DFT results

As measured, Ti (phase not stated) has a mean surface energy of 1.7 J/m² (high temperature, printed temperature unit doubtful). We ran PBEsol on the fcc Ti(111) surface (9.5 Å thick film) (remark: doubtful: it includes the strain energy of another functional's geometry) and found that its surface formation energy is 2.0 J/m2.
We ran PBE+D3(BJ) on neutral antisite Se on the S sublattice in NbMoSSe₃ (P3m1) (24-atom supercell, elemental reference states) and found that its energy of formation is 0.5 eV.
We ran LDA on S-site P in pyrite-type NiS₂ (Pa3̄) (substitution level 1/16) and found that its N(E) within ~0.4 eV of E_F is 0.682 states/eV per atom.
When a neutral vacant Os site in TiOsP (P31m) (27-atom supercell) is calculated with PBEsol, the mean outward relaxation of the nearest neighbours around the defect is -0.026 Å and the maximum host-atom displacement is 0.189 Å.
We ran LDA on a neutral vacant N site (next to 4 Sc and 2 Ti) in ScTiN₂ (Pmmn) (32-atom supercell) and found that its N(E) within ~0.4 eV of E_F is 0.316 states/eV per atom.
When the (100) surface of Cd2MgSe3 (I-4m2) (10.7 Å film) is calculated with PBEsol, the IP is 5.8 eV.
When a thin (010)-oriented layer of Th₂SiGe (around 12 Å in thickness, indices relative to the ordered structure's axes, outermost Th exchanged for Sc) is calculated with PBEsol, the calculated band gap E_g is 0.0 eV.
When the AlSc₂N₃(001) surface (I4/mmm) (13.1 Å thick film) is calculated with MACE-MPA-0 (machine-learned potential), the surface formation energy is 1.1 J/m2.
We ran TPSS on HfZrGa (Ima2) (remark: doubtful: it includes the strain energy of another functional's geometry) and found that its mixing energy relative to Zr₂Ga and Hf₂Ga in the I4/mcm structure is 3.458 meV/atom.
When TiMo₂WFe₈ (P3m1) is calculated with PBE (remark: doubtful: it includes the strain energy of another functional's geometry), the formation energy from the elements is 0.0 eV/atom.
As measured, VO2 (P42/mnm) has a formation enthalpy of -713 kJ/mol (tetragonal). We ran r2SCAN on rutile VO₂ (P4₂/mnm) (remark: doubtful: it includes the strain energy of another functional's geometry) and found that its formation energy from the elements is -2.6 eV/atom.
We ran LAK on CaMgF₄ (I4₁md) and found that its atomic volume is 13 Å^3/atom.
When Si-site Al (site 1 of 4) in Ca₃LaSi₈ (P4̄m2) (12.5% Al-doped) is calculated with rSCAN, the N(E) within ~0.4 eV of E_F is 0.264 states/eV per atom.
We ran r2SCAN on N-site Se (site 2 of 4) in NbMoN₂ (P3m1) (25% Se-doped) and found that its N(E) within ~0.4 eV of E_F is 0.473 states/eV per atom.
When the B20 MnGe(001) surface (7.1 Å thick film) is calculated with PBE, the average nearest-neighbour interatomic distance is 2.451 Å, the vertical distance between the film's topmost and bottommost nuclei is 5.764 Å and the separation of the closest pair of atoms is 2.418 Å.
When Ga₅P₄Sb (Imm2) is calculated with PBE, the directionally averaged hole effective mass (harmonic mean) is 0.285 m_e, the G_H is 45.29 GPa and the Hill Young's modulus E_H is 111.1 GPa.
We ran PBEsol on a neutral vacant O site (site 3 of 3) in Ta₂O₅ (Pbam) (28-atom supercell) and found that its mean outward relaxation of the nearest neighbours around the defect is -0.230 Å and its maximum host-atom displacement is 0.475 Å.
We ran r2SCAN on the Ni₂In₃(0001) surface (P3̄m1) (16.1 Å thick film) (remark: doubtful: it includes the strain energy of another functional's geometry) and found that its surface formation energy is 1.2 J/m2.
We ran rVV10 on neutral antisite Sn on the S sublattice in orthorhombic SnS (Pnma) (S-rich environment, 32 atoms per supercell) and found that its energy of formation is 3.9 eV.
We ran PBE on As-site Si (site 2 of 4) in Ga₃Al₂As₄Sb (Cm) (substitution level 1/12) (remark: doubtful: it includes the strain energy of another functional's geometry) and found that its ΔE_sub is 1.3 eV.
When W2Ag (Fmmm) is calculated with EAM (force field), the atomic volume is 17 Å^3/atom.
When the NiSi₂(111) surface (Fm3̄m) (12.4 Å thick film) is calculated with PBEsol, the surface formation energy is 1.2 J/m2.
When a two-dimensional (2D) nanosheet of CdMnBr₂Cl₂ is calculated with PBEsol, the conduction band minimum below the vacuum level is 4.4 eV.
When LuYO₃ (Cm) is calculated with MACE-MPA-0 (machine-learned potential), the G_H is 55.76 GPa, the Hill Young's modulus E_H is 145.6 GPa, the ω_max(Γ) of the simulation cell is 597.8 cm-1, the Poisson's ratio (Hill) is 0.306, the longitudinal sound velocity v_l (polycrystalline) is 5.121 km/s and the S-wave velocity of the polycrystalline material is 2.709 km/s.